Computed values

At the DFT (PBEsol) level, Zn substituting for Al in BaPd2Al [R-3m] (1 in 8) shows a substitution energy of 0.63 eV.
At the MACE-MPA-0 (machine-learned potential) level, the point defect Re_{P} in chalcopyrite-type CuPN2 (sublattice concentration 1/10) shows a substitution energy of 2.44 eV.
According to r2SCAN meta-GGA, the point defect Ba_{Sr} in Zn4Y3Sr [P4/mmm] (sublattice concentration 1/4) has a substitution energy of 0.52 eV.
According to HSE06 hybrid DFT, the point defect S_{O} (next to 2 Ca, 1 La and 1 Nb) in NbLaCa2O6 [R3] (sublattice concentration 1/18) (remark: doubtful) has a substitution energy of 2.84 eV.